Calculated properties

crystal, symmetry, method, remark, energy of formation [eV per atom]
La2ScFeO6, "P4/mmm, #123", LDA, -, -3.26
SiCO4, Cmmm, SCAN, doubtful: it includes the strain energy of another functional's geometry, -1.06
Mo3VSe4Te4, "Cm, #8", GGA-PBEsol, doubtful: it includes the strain energy of another functional's geometry, -0.49
TiMoS5, Pmn21, r²SCAN, doubtful: it includes the strain energy of another functional's geometry, -0.62
Pd2CoNiO4, "P2/m, #10", LDA, doubtful: it includes the strain energy of another functional's geometry, -1.09
Y3GaC, Pm-3m, SevenNet-l3i5 (machine-learned potential), -, -0.52
LuFeBC, "P4mm, #99", r²SCAN, doubtful: it includes the strain energy of another functional's geometry, -0.21
Sn2SSe3, "P-3m1, #164", PET-OMAD-S (machine-learned potential), doubtful: it includes the strain energy of another functional's geometry, -0.16
HgMg3S2Se2, Pmm2, r2SCAN+D3(BJ), doubtful: it includes the strain energy of another functional's geometry, -1.23
HfRhSi, "P-62m, #189", SevenNet-0 (machine-learned potential), -, -1.07
HfSnTiN3, "P3m1, #156", LDA, -, -1.55
W3HfSe6Te2, "P-6m2, #187", optB88-vdW, -, -0.52